Calculated properties

nickel monoaluminide (NiAl) [Pm-3m], [010]-oriented step edge on the aluminum-terminated (100) face, unreconstructed, one layer high, from the vicinal (501) surface with terraces 14.3 Å wide, second lowest-energy edge termination in PBEsol at midway chemical potentials, whose least coordinated atom is Al with 6 neighbours, with 0.5 more Al atoms per period than the crystal and its terraces would have, for the Al atom with 6 neighbours within 2.98 Å by GGA-PBEsol → outward displacement from the bulk site (normal to the vicinal surface) -0.37 Å, mean change in its bond lengths from the bulk 3.0 %